DFT results

According to HSEsol, SrSn2 [I41/amd] has a computed band gap of 0.00 eV. At the GGA-PBEsol level, Y2InN [P63/mmc] shows a lowest optical phonon frequency at Γ (imaginary shown as negative) of 51.15 1/cm, a phonon resistivity ρ_ph perpendicular to c at room temperature of 28.24 μΩ-cm, a c-axis ρ_e-ph at room temperature of 172.4 μΩ-cm, a total EPC strength λ of 0.586 and a conduction-electron mean free path at room temperature of 4.231 nm. According to HSE06+BSE, zinc-blende BP [F-43m] (+1% uniaxial strain along [110]) has an index of refraction at 589 nm (excitons included) of 3.224. Measurements on unstrained BP (F-43m) find a refractive index of 3.1 (at 589 nm). According to TM, Be3CdSe2Te2 [C2] (remark: doubtful) has a conduction-band effective mass of 0.50 mₑ. At the HSE06 level, NiPbF6 [R-3] shows a computed band gap of 3.30 eV. According to PET-OMat-S (machine-learned potential), CdAs2 [I4_122] ([110] axis strained uniaxially by -2.25%) (remark: without LO-TO splitting) has a top zone-centre optical mode of 243 1/cm. At the r²SCAN level, CdCoSnSe4 [I-4] (remark: not the ground state) shows a formation energy of -0.47 eV atom⁻¹. At the PET-OMAD-S (machine-learned potential) level, cubic Sr2Si [Fm-3m] shows an isotropic aggregate V_P of 3.775 km/s, a polycrystalline shear wave velocity of 2.096 km/s and a θ_D from the mean sound velocity of 211.5 K. According to HISS, Ta2HfC2Si [I4mm] (lattice parameters set to Ta2NbC2Si values) has a density of states N(E) averaged over approximately E_F ± 0.2 eV of 0.199 states/eV per atom. According to GGA-PBEsol, Al2Se5 [I4/m] has a cell volume per atom of 23.6 Å3/atom. At the DD-PBE0 level, chalcopyrite AgAlS2 ((001) biaxial strain, ε = -1.2%) shows a computed band gap of 3.24 eV. In the lab, unstrained AgAlS2 (chalcopyrite, I-42d) shows a band gap of 3.13 eV. At the HSE06 level, Rb2SnCl4Br2 [I4/mmm] shows a computed minimum vertical band gap of 3.181 eV.